Simulation summary

Calculations on As on Ge's site next to As on Ge's site in rutile GeO2 (P42/mnm) (charge +1, spin 1/2, about C2v symmetry, nucleus: Ge with 6 O at 1.86 to 1.91 Å, 3.44 Å from the atom with the most spin, mean of 2 alike) with DFT-HSE06 (remark: this charge is never the stable one; the isotropic part lacks core polarization) yield an isotropic component of the germanium-73 hyperfine tensor of -17.2 MHz and an anisotropic ⁷³Ge hyperfine coupling constant b (A∥ = a + 2b) of -0.31 MHz.

Calculations on Ge on Al's site next to Ge on Al's site in alpha-Al2O3 (R-3c) (charge -1, spin 1/2, about C1 symmetry, nucleus: Ge with 6 O at 2.05 to 2.31 Å, part of the defect, 3.43 Å from the atom with the most spin) with r²SCAN on HSE06 geometries (remark: this charge is never the stable one; the isotropic part lacks core polarization) yield an isotropic component of the germanium-73 hyperfine tensor of -6.41 MHz and an anisotropic ⁷³Ge hyperfine coupling constant b (A∥ = a + 2b) of -0.08 MHz.

With PBEsol on HSE06 geometries, we obtain for interstitial Co in zinc-blende SiGe (F-43m) (an ordered alloy, charge +1, spin 1, about Td symmetry, nucleus: Ge with 4 Si at 2.40 to 2.44 Å and 1 Co at 2.81 Å, 2.81 Å from the atom with the most spin, mean of 6 alike) (remark: the isotropic part lacks core polarization) an isotropic component of the germanium-73 hyperfine tensor of -3.66 MHz and an anisotropic ⁷³Ge hyperfine coupling constant b (A∥ = a + 2b) of 0.45 MHz.

Calculations on the B_Ge-S_Ge associate in germanium (at the measured lattice, charge 0, spin 1/2, about Cs symmetry, nucleus: Ge with 4 Ge at 2.42 to 2.44 Å, 2.42 Å from the atom with the most spin) with DFT-HSE06 (remark: rough, as it's sensitive to the k-mesh; the isotropic part lacks core polarization) yield an isotropic component of the germanium-73 hyperfine tensor of -4.64 MHz and an anisotropic ⁷³Ge hyperfine coupling constant b (A∥ = a + 2b) of -1.93 MHz.

Calculations on the F_C-Ge_Si associate in 4H-silicon carbide (4H polytype, charge 0, spin 1/2, on the hexagonal site of Si and the quasi-cubic site of C, about C1 symmetry, nucleus: Ge with 3 C at 1.95 to 2.06 Å, part of the defect, 3.53 Å from the atom with the most spin) with DD-PBE0 on HSE06 geometries (remark: rough, as it's sensitive to the k-mesh; the isotropic part lacks core polarization) yield an isotropic component of the germanium-73 hyperfine tensor of -3.84 MHz and an anisotropic ⁷³Ge hyperfine coupling constant b (A∥ = a + 2b) of -0.34 MHz.